Calculations on GaMgLaGe2 [P3m1] with r2SCAN yield a L* (CIELAB colour) of 75, a CIELAB a* (+ red, − green) of 2, a CIELAB b* of -5 and a colour coordinate C* (CIELAB) of 6.

Calculations on SnIn2Ca8 [C2/m] with r2SCAN yield a Bader volume averaged over Ca sites of 19.5 Å³, a Bader volume averaged over In sites of 70.0 Å³ and a Bader volume averaged over Sn sites of 70.5 Å³.